Calculated properties

AgAlGeSe4 in I-4, As substituting for Se, 1 in 20; MACE-MPA-0 (machine-learned potential); substitution energy 1.29 eV
Al3 Ga2 N5 in Imm2, Si incorporated on the Ga sublattice, 1 in 10; SevenNet-l3i5 (machine-learned potential); substitution energy -1.18 eV